First-principles data

1. solution reaction H<sub>2</sub>O + SiF<sub>3</sub>(OP(O)(OH)<sub>2</sub>) → H<sub>3</sub>PO<sub>4</sub> + SiF<sub>3</sub>(OH) (solvent: water), undissociated molecules at 1 mol/L in pure water, no explicit solvent: ωB97M-V/C-PCM//B3LYP-D4 (remark: checked against only a few measurements) change in Gibbs energy on reaction at 25 °C -25.2 kJ mol⁻¹
2. HF + SiH<sub>2</sub>(OH)(SnH<sub>3</sub>) reaction yielding SiH<sub>2</sub>F(OH) + SnH<sub>4</sub> in water, undissociated molecules at 1 mol/L in pure water, no explicit solvent: PBE0-D3(BJ)/SMD//B3LYP-D4 (remark: checked against only a few measurements; the continuum hydrates HF too weakly) change in Gibbs energy on reaction at 25 °C -111.8 kJ mol⁻¹
3. the aqueous reaction HF + B(OH)2(NHSiH3) → SiH3(NH2) + BF(OH)2, undissociated molecules at 1 mol/L in pure water, no explicit solvent: PBE0-D3(BJ)/SMD//B3LYP-D4 (remark: ωB97M-V favors borates' fluorination far too much, to judge by measurements; the continuum hydrates HF too weakly) change in Gibbs energy on reaction at 25 °C -38.4 kJ mol⁻¹
4. HCl + Si(OH)<sub>3</sub>(OHfF<sub>3</sub>) reaction yielding Si(OH)<sub>4</sub> + HfF<sub>3</sub>Cl in water, undissociated molecules at 1 mol/L in pure water, no explicit solvent: ωB97M-V/C-PCM//B3LYP-D4 (remark: checked against only a few measurements) change in Gibbs energy on reaction at 25 °C -8.9 kJ mol⁻¹